Au₄NF [P4̄3m] was studied in DFT (PBEsol) (remark: doubtful), where its unit-cell parameter a equals 4.775 angstrom and its nearest-neighbor distance averaged over all atoms equals 2.000 angstrom. Within DFT (PBE), Sr₃V₇B₂ [P6₃/mmc] is found to have a unit-cell parameter a of 5.609 angstrom and a length of lattice vector c of 16.31 angstrom.